Formula; Space group; Case; Theory; Remark; Isotropic hyperfine coupling constant of ¹⁷⁷Hf [MHz]; ¹⁷⁷Hf dipolar HFC A_dip (A∥ = A_iso + 2A_dip) [MHz]
wurtzite AlN; P63mc; Hf on Al's site next to Zn on Al's site, charge +1, spin 1/2, about Cs symmetry, nucleus: Hf with 5 N at 2.02 to 2.94 Å, part of the defect, 4.98 Å from the atom with the most spin; HSE; the isotropic part lacks core polarization; 9.83; 0.98